* Eu3PaO6 (R-3): r2SCAN meta-GGA sizes of spin moments (with spin-orbit coupling, Eu) 6.41 μB, net spin moment (with spin-orbit coupling) 19.93 μB per formula unit
* TlMnInF6 (P-31c): r2SCAN+U sizes of spin moments (with spin-orbit coupling, Mn) 4.28 μB, net spin moment (with spin-orbit coupling) 5.00 μB per formula unit
* TlBiMnF6 (P-31c): r2SCAN+U sizes of spin moments (with spin-orbit coupling, Mn) 4.27 μB, net spin moment (with spin-orbit coupling) 5.00 μB per formula unit
* CoIr (P4/mmm): r2SCAN meta-GGA sizes of spin moments (with spin-orbit coupling, Co) 1.96 μB
* C22H36F8I2N2O2 (P-1): r2SCAN+rVV10 sizes of spin moments (with spin-orbit coupling, O) 0.22 μB, sizes of spin moments (with spin-orbit coupling, N) 0.25 μB
* Hf3Co2IrGa3 (P-62m): r2SCAN meta-GGA sizes of spin moments (with spin-orbit coupling, Co) 0.95 μB, sizes of spin moments (with spin-orbit coupling, Ir) 0.19 μB, net spin moment (with spin-orbit coupling) 0.31 μB per formula unit
* Ti2TaNb (P4/mmm): r2SCAN meta-GGA sizes of spin moments (with spin-orbit coupling, Ti) 0.95 μB
* PdUSe3 (Pnma): r2SCAN meta-GGA sizes of spin moments (with spin-orbit coupling, U) 1.88 μB, net spin moment (with spin-orbit coupling) 1.89 μB per formula unit
* CeNp3S4 (Cmmm): r2SCAN meta-GGA sizes of spin moments (with spin-orbit coupling, Ce) 0.91 μB, sizes of spin moments (with spin-orbit coupling, Np) 3.49 μB
* TiNiPdPt (I-4m2): r2SCAN meta-GGA sizes of spin moments (with spin-orbit coupling, Ni) 0.26 μB, net spin moment (with spin-orbit coupling) 0.20 μB per formula unit
* LiNiNp2S5 (Cmc2_1): r2SCAN meta-GGA sizes of spin moments (with spin-orbit coupling, Ni) 1.21 μB, sizes of spin moments (with spin-orbit coupling, Np) 3.25 μB, sizes of spin moments (with spin-orbit coupling, S) 0.13 μB, net spin moment (with spin-orbit coupling) 4.93 μB per formula unit
* FeGa2TeO8 (Cmmm): r2SCAN+U sizes of spin moments (with spin-orbit coupling, Fe) 3.56 μB
* Pu7AsBr12 (R-3): r2SCAN+U sizes of spin moments (with spin-orbit coupling, As) 0.15 μB, net spin moment (with spin-orbit coupling) 40.03 μB per formula unit
* Rb2Hg2UI6 (C2/m): r2SCAN+rVV10 sizes of spin moments (with spin-orbit coupling, U) 1.95 μB
* CuRuTeO6 (C2/c): r2SCAN meta-GGA sizes of spin moments (with spin-orbit coupling, Cu) 0.59 μB, sizes of spin moments (with spin-orbit coupling, Ru) 1.20 μB, net spin moment (with spin-orbit coupling) 2.99 μB per formula unit
* NaCl-type plutonium monotelluride: r2SCAN+rVV10 sizes of spin moments (with spin-orbit coupling, Pu) 5.07 μB
* Co2(TeO3)F2 (Pnma): r2SCAN+U sizes of spin moments (with spin-orbit coupling, Co) 2.61 μB
* Tl2Rh2NpS6 (C2/m): r2SCAN meta-GGA sizes of spin moments (with spin-orbit coupling, Np) 2.77 μB
* Fr3CoCl5 (I4/mcm): r2SCAN+U+rVV10 sizes of spin moments (with spin-orbit coupling, Co) 2.57 μB, net spin moment (with spin-orbit coupling) 3.00 μB per formula unit
* Mn2Pt3Cu (Pmmm): r2SCAN meta-GGA sizes of spin moments (with spin-orbit coupling, Mn) 3.99 μB
* Pb2FePaO8 (Cmmm): r2SCAN meta-GGA sizes of spin moments (with spin-orbit coupling, Fe) 3.91 μB
* Gd2Ni2Sn (Cmmm): r2SCAN meta-GGA sizes of spin moments (with spin-orbit coupling, Gd) 7.06 μB
* Li3PuCl8 (R-3m): r2SCAN+rVV10 sizes of spin moments (with spin-orbit coupling, Pu) 2.99 μB
* CaMnSb3 (Pbcm): r2SCAN meta-GGA sizes of spin moments (with spin-orbit coupling, Mn) 3.80 μB
* KLi3U4S12 (Im-3): r2SCAN meta-GGA sizes of spin moments (with spin-orbit coupling, U) 1.12 μB
* CePtSi (I4_1md): r2SCAN meta-GGA sizes of spin moments (with spin-orbit coupling, Ce) 0.83 μB
* FePd4PtP (P4/mmm): r2SCAN meta-GGA sizes of spin moments (with spin-orbit coupling, Fe) 3.62 μB, sizes of spin moments (with spin-orbit coupling, Pt) 0.25 μB
* TiVWCr (F-43m): r2SCAN meta-GGA sizes of spin moments (with spin-orbit coupling, V) 1.11 μB, sizes of spin moments (with spin-orbit coupling, W) 0.22 μB, sizes of spin moments (with spin-orbit coupling, Cr) 0.97 μB
* La6ScTe8 (R-3): r2SCAN+rVV10 sizes of spin moments (with spin-orbit coupling, Sc) 0.46 μB
* CrSbTe (P2_13): r2SCAN meta-GGA sizes of spin moments (with spin-orbit coupling, Cr) 3.17 μB, sizes of spin moments (with spin-orbit coupling, Sb) 0.18 μB, net spin moment (with spin-orbit coupling) 3.01 μB per formula unit
* Sr2MnPd3Sb4 (P-4m2): r2SCAN meta-GGA sizes of spin moments (with spin-orbit coupling, Mn) 4.09 μB
* HfMn4Ga (F-43m): r2SCAN meta-GGA sizes of spin moments (with spin-orbit coupling, Mn) 2.72 μB